ordered W0.875Mo0.125 (C2/m), -1.6% uniaxial strain parallel to [010] by GFN1-xTB (tight binding) → energy difference ΔE with respect to the unstrained lattice 5.039 meV per atom, stress along the uniaxial loading direction (positive for tension) -5.548 GPa